First-principles data

r2SCAN predicts that BBi<sub>3</sub>N (P2, monoclinic) has an E<sub>f</sub> of -0.52 eV atom⁻¹.

r2SCAN+rVV10 predicts that Li<sub>4</sub>CoO<sub>2</sub>F<sub>3</sub> (R-3m, rhombohedral) has an E<sub>f</sub> of -2.64 eV atom⁻¹.